Computed values

At the HSE06 level, B3AlN2As2 (Pm) (remark: doubtful: it includes the strain energy of another functional's geometry) shows a formation enthalpy of -0.28 eV atom⁻¹.

At the PET-OMat-S (machine-learned potential) level, Ga2Mn2Y2Ge (C2/m) shows a formation enthalpy of -0.37 eV atom⁻¹.